DFT results

- Na2ThBr6 in Pnnm: r2SCAN+rVV10 effective electron mass in the a direction 41 m_0